Relaxed structures from a DFT study of these cases:
- TiCl4 adsorbed on a full inhibitor layer of (dimethylamino)trimethylsilane (bound by SiMe3(NMe2) + H* → SiC3H9* + C2H7N; 3.4 per nm²) on amorphous TiO2 with 4.1 OH per nm²
- the reaction O-[C3H9Si]* + TiCl4 → O-TiCl3* + [C3H9Si]Cl at a full inhibitor layer of (dimethylamino)trimethylsilane (bound by SiMe3(NMe2) + H* → SiC3H9* + C2H7N; 3.4 per nm²) on amorphous TiO2 with 4.1 OH per nm²
- TiCl4 adsorbed on a full inhibitor layer of (dimethylamino)trimethylsilane (bound by SiMe3(NMe2) + H* → SiC3H9* + C2H7N; 3.4 per nm²), less one molecule per cell, on amorphous TiO2 with 4.1 OH per nm²
- the reaction O-H* + TiCl4 → O-TiCl3* + HCl at a full inhibitor layer of (dimethylamino)trimethylsilane (bound by SiMe3(NMe2) + H* → SiC3H9* + C2H7N; 3.4 per nm²), less one molecule per cell, on amorphous TiO2 with 4.1 OH per nm²
- the reaction O-[C3H9Si]* + TiCl4 → O-TiCl3* + [C3H9Si]Cl at a full inhibitor layer of (dimethylamino)trimethylsilane (bound by SiMe3(NMe2) + H* → SiC3H9* + C2H7N; 3.4 per nm²), less one molecule per cell, on amorphous TiO2 with 4.1 OH per nm²

They can include metastable forms and reference structures, such as a clean host or a free molecule. Learned potentials proposed many of the starting structures, and made any amorphous part.

A slab (C12Cl3H37O75Si4Ti37), relaxed in r2SCAN+rVV10 with the first 47 atoms held:
168
Lattice="13 0 0 -6.5 11.2583 0 0 0 30" pbc="T T F"
O 7.145 3.862 6
O -3.152 5.491 6.403
O 4.19 3.112 6.476
O 3.922 0.177 6.751
Ti 8.773 4.061 6.781
O -2.293 8.465 6.923
O 9.6 2.466 7.042
Ti 5.65 3.967 7.07
Ti -2.344 6.75 7.475
Ti 3.905 1.723 7.724
O 5.365 5.664 7.66
Ti -2.189 10.043 7.885
O -0.652 6.258 7.987
Ti 9.406 1.253 8.396
O 8.118 4.448 8.43
O 4.618 8.38 8.356
O 4.009 11.092 8.418
O 5.609 2.754 8.466
O 7.615 0.843 8.588
O 2.293 1.978 8.579
O -0.467 9.516 8.633
O -3.709 9.711 8.83
Ti 5.281 6.845 9.042
O 4.681 0.531 9.054
O -3.212 6.684 9.059
O 7.301 7.459 9.077
O 1.489 4.777 9.332
O 6.505 10.214 9.357
Ti 4.756 9.804 9.48
Ti 6.247 1.338 9.596
Ti 8.244 5.801 9.605
Ti 0.101 5.889 9.558
Ti -5.105 9.102 9.731
O 9.809 2.031 9.945
O 3.756 6.204 9.909
Ti 1.299 1.832 10.098
Ti 0.307 9.35 10.187
O 2.165 9.78 10.227
O -0.526 1.768 10.281
O 6.402 5.481 10.282
O 0.693 7.411 10.531
Ti 2.87 4.807 10.566
O -1.097 5.112 10.661
O 4.293 3.589 10.766
O 5.373 8.192 10.752
O -0.17 11.157 10.923
O 1.778 0.325 10.963
O 6.804 2.575 11.056
O 8.898 5.025 11.145
Ti 10.974 1.42 11.21
O -1.367 8.972 11.247
O 1.806 3.081 11.335
O 4.441 10.678 11.308
Ti 5.827 4.224 11.41
O -4.331 8.868 11.439
Ti -2.457 4.937 11.83
Ti 2.675 10.148 11.941
O 8.854 0.741 12.055
O 10.758 3.059 12.11
O 1.95 5.531 12.094
Ti 1.508 7.305 12.295
Ti 5.054 7.472 12.349
Ti -2.745 8.601 12.338
O 4.693 5.581 12.398
O 3.135 8.112 12.358
O 0.938 9.359 12.423
O -2.454 6.761 12.516
Ti 7.557 1.856 12.665
Ti -0.677 10.463 12.686
O -2.66 10.681 12.715
Ti -4.385 11.207 12.674
O 6.828 7.057 12.858
O 11.816 1.167 13.166
Ti 1.786 3.277 13.186
O 6.298 3.865 13.291
O -5.776 10.215 13.438
O 6.404 0.724 13.503
O 1.974 1.518 13.536
O -2.282 4.723 13.781
O 5.275 8.749 13.83
O 8.528 2.751 13.904
Ti -1.521 2.987 13.926
O 0.202 3.639 13.942
O 0.561 7.039 13.916
O -1.287 9.09 13.901
O 3.412 10.5 13.925
Ti 5.341 10.742 13.919
Ti 7.338 8.324 13.994
O 3.258 3.853 14.102
Ti 4.771 4.76 14.149
O -3.802 8.176 14.069
H 0.409 6.111 14.154
Ti -2.96 6.422 14.392
O 4.433 6.411 14.84
O 8.438 5.599 14.904
Ti 7.649 4.006 14.957
O 0.99 9.513 15.279
Ti -0.497 8.348 15.377
H 2.405 0.39 15.488
O -1.652 6.798 15.484
Ti 2.562 10.219 15.539
O 10.95 2.542 15.576
O 5.723 10.98 15.635
O 5.819 4.158 15.712
O 6.825 7.978 15.719
Ti 5.027 7.775 15.831
H -4.22 9.907 15.829
H 5.077 1.231 16.043
C -4.403 10.905 16.226
O 3.557 8.876 16.328
O 8.992 0.498 16.479
H 0.558 2.464 16.484
O 8.261 3.335 16.525
H 2.908 3.035 16.573
Si 0.377 0.012 16.847
Ti 9.614 2.167 16.776
Cl 1.353 6.809 16.847
H 6.593 1.288 16.947
O -1.198 8.998 16.896
C 5.545 1.592 16.964
H 3.155 4.735 16.963
H -3.726 11.022 17.077
Si 5.272 3.42 17.158
C 3.441 3.718 17.234
C 0.36 1.802 17.328
H -4.196 8.271 17.356
O 4.727 7.089 17.538
H -3.377 6.736 17.645
H 5.065 1.065 17.792
H -0.573 2.111 17.795
C -3.539 7.74 18.045
Ti 3.128 7.678 18.042
H 1.162 1.949 18.059
H 6.515 9.143 18.107
H 3.087 3.553 18.255
H 6.579 5.166 18.309
C 6.424 10.213 18.304
Si -1.916 8.607 18.351
O 10.174 2.316 18.46
C 6.167 4.195 18.592
H 5.406 10.422 18.641
H 6.991 3.565 18.928
H -0.599 6.55 18.882
H -2.857 10.881 18.925
H -4.076 7.626 18.993
Cl 2.778 9.608 19.127
H -5.899 10.446 19.131
H 5.483 4.361 19.427
C -0.811 7.504 19.365
C -2.154 10.166 19.353
H -1.196 10.672 19.497
H -2.466 5.129 19.608
H 0.144 7.984 19.589
H 8.825 4.766 19.849
Cl 2.846 6.329 19.799
Si 10.218 2.727 20.072
H -0.325 3.017 20.219
C 9.833 4.542 20.203
H -1.304 7.297 20.32
H -2.529 9.892 20.344
H 12.219 1.331 20.496
H 7.96 1.811 20.528
C -1.064 2.367 20.694
H 9.211 0.638 20.94
C 8.953 1.698 20.97
H 9.908 4.885 21.238
H -1.004 2.529 21.773
H 8.884 1.999 22.018

A slab (C12Cl4H38O75Si4Ti37), relaxed in r2SCAN+rVV10 with the first 47 atoms held:
170
Lattice="13 0 0 -6.5 11.2583 0 0 0 30" pbc="T T F"
O 7.145 3.862 6
O -3.152 5.491 6.403
O 4.19 3.112 6.476
O 3.922 0.177 6.751
Ti 8.773 4.061 6.781
O -2.293 8.465 6.923
O 9.6 2.466 7.042
Ti 5.65 3.967 7.07
Ti -2.344 6.75 7.475
Ti 3.905 1.723 7.724
O 5.365 5.664 7.66
Ti -2.189 10.043 7.885
O -0.652 6.258 7.987
Ti 9.406 1.253 8.396
O 8.118 4.448 8.43
O 4.618 8.38 8.356
O 4.009 11.092 8.418
O 5.609 2.754 8.466
O 7.615 0.843 8.588
O 2.293 1.978 8.579
O -0.467 9.516 8.633
O -3.709 9.711 8.83
Ti 5.281 6.845 9.042
O 4.681 0.531 9.054
O -3.212 6.684 9.059
O 7.301 7.459 9.077
O 1.489 4.777 9.332
O 6.505 10.214 9.357
Ti 4.756 9.804 9.48
Ti 6.247 1.338 9.596
Ti 8.244 5.801 9.605
Ti 0.101 5.889 9.558
Ti -5.105 9.102 9.731
O 9.809 2.031 9.945
O 3.756 6.204 9.909
Ti 1.299 1.832 10.098
Ti 0.307 9.35 10.187
O 2.165 9.78 10.227
O -0.526 1.768 10.281
O 6.402 5.481 10.282
O 0.693 7.411 10.531
Ti 2.87 4.807 10.566
O -1.097 5.112 10.661
O 4.293 3.589 10.766
O 5.373 8.192 10.752
O -0.17 11.157 10.923
O 1.778 0.325 10.963
O 6.79 2.571 11.056
O 8.905 5.015 11.138
Ti 10.974 1.431 11.213
O -1.401 8.971 11.193
O 4.431 10.7 11.292
O 1.81 3.071 11.35
Ti 5.818 4.233 11.428
O -4.361 8.901 11.457
Ti -2.456 4.938 11.838
Ti 2.678 10.158 11.94
O 8.827 0.732 12.055
O 10.748 3.069 12.13
O 1.935 5.537 12.08
Ti 1.52 7.304 12.285
Ti 5.085 7.455 12.327
O 3.125 8.074 12.333
Ti -2.745 8.584 12.329
O 0.941 9.341 12.415
O 4.687 5.537 12.47
O -2.498 6.748 12.535
Ti 7.518 1.839 12.669
Ti -0.695 10.446 12.655
Ti -4.374 11.194 12.682
O -2.651 10.653 12.757
O 6.834 7.006 12.865
O 11.801 1.176 13.176
Ti 1.788 3.235 13.208
O 6.313 3.806 13.291
O 6.373 0.7 13.506
O 2.026 1.492 13.581
O 5.33 8.823 13.58
O -5.719 10.271 13.56
O -2.275 4.748 13.815
O -1.232 8.953 13.758
O 8.534 2.671 13.932
Ti -1.528 3.005 13.948
O 3.41 10.458 13.912
Ti 5.348 10.746 13.914
O 0.204 3.626 13.958
O 0.686 6.99 14.048
Ti 7.275 8.327 13.979
O 3.195 3.897 14.148
O -3.849 8.165 14.061
Ti 4.778 4.695 14.202
H 0.538 6.056 14.268
Ti -3.085 6.423 14.407
O 8.336 5.543 14.818
Ti 7.63 3.903 14.96
O 4.585 6.256 15.063
Ti -0.284 8.33 15.237
O 1.036 9.551 15.303
O 10.965 2.59 15.615
O -1.838 6.905 15.589
Ti 2.732 10.133 15.585
O 5.782 3.787 15.707
O 6.724 8.028 15.69
O 5.561 10.995 15.656
H 3.503 1.65 15.889
H -4.426 10.774 16.118
Ti 5.066 7.579 16.22
H 6.546 0.796 16.271
O 3.704 8.795 16.309
O 9.211 0.405 16.531
H 0.604 2.27 16.507
O 8.291 3.3 16.535
H 1.582 4.856 16.51
Cl -1.982 9.616 16.556
H 2.831 3.089 16.651
H 2.132 6.533 16.65
Ti 9.652 2.152 16.809
C 3.562 2.296 16.77
Si 5.314 2.839 17.045
O 0.007 7.62 16.971
H -4.971 9.359 17.021
C -4.955 10.446 17.015
C 2.144 5.557 17.133
Si 6.382 11.241 17.115
C 6.274 1.26 17.221
H 3.177 5.21 17.19
C 0.198 1.793 17.402
H 3.272 1.689 17.632
Ti -1.661 7.502 17.588
H 5.629 0.549 17.744
H 7.174 1.379 17.821
H -0.652 2.371 17.751
Cl -3.75 6.505 17.809
O 5.291 6.926 17.893
H -4.36 10.777 17.871
H 0.97 1.836 18.175
H 6.171 6.672 18.199
H 5.307 9.417 18.446
O 10.133 2.337 18.517
C 5.374 10.505 18.495
H 4.361 10.907 18.53
C 5.564 3.85 18.584
H 6.597 4.213 18.599
H 4.903 4.711 18.661
Cl -0.684 5.306 18.661
Si 1.44 5.675 18.843
H 1.375 8.137 19.039
H 5.87 10.751 19.438
H 5.422 3.216 19.464
H 1.822 3.308 19.501
C 1.749 7.312 19.642
Cl -1.607 8.46 19.62
H 2.837 7.416 19.732
C 1.983 4.288 19.953
H 7.915 0.985 20.213
Si 9.962 2.388 20.171
H 8.155 4.079 20.216
H 3.051 4.395 20.157
H 9.734 4.852 20.319
H 2.858 11.244 20.395
H -0.717 3.107 20.593
H 1.312 7.378 20.639
C 8.904 0.938 20.677
H 12.166 1.346 20.669
C 9.153 3.99 20.651
C 11.66 2.276 20.93
H 1.455 4.317 20.908
H 9.048 4.05 21.737
H 8.757 0.927 21.76
H 11.594 2.328 22.019
